Computed values

Task: estimate the HSE06 ΔSCF result for a Si atom (bonded to 4 O at 1.53 to 1.69 Å; 1.5 Å from the defect's centre; 8.0 Å into the amorphous SiO2 from the interface) at an O dangling bond (backed by one Si) (charge -1; 7.5 Å into the amorphous SiO2 from the interface) in a stack of model 4 of the SiO₂/Si(001) interface (remark: atoms' shifts narrowly missed their lab check; one small model of the interface; the frozen core made Si's shifts 12% too large in test molecules).
Answer: defect-induced shift in the Si 2p binding energy of the same atom -2.84 eV